Ta3Fe3Ni3AlGa2 (Imm2); DFT-HSE06 (remark: doubtful: it includes the strain energy of another functional's geometry); energy of mixing from TaFeNiAl and TaFeNiGa in the F-43m structure -0.353 meV/atom